Calculated properties

L1₂-ordered AgPd$_{3}$ / PBEsol (remark: doubtful) / mixing enthalpy (reference states: Ag and Pd, both in space group Fm$\bar{3}$m) -21.81 meV atom⁻¹